According to PBEsol+DMFT, Cu4 Ga2 Sc1 Ti1 (P4/mmm) has a calculated band gap of 0.00 eV.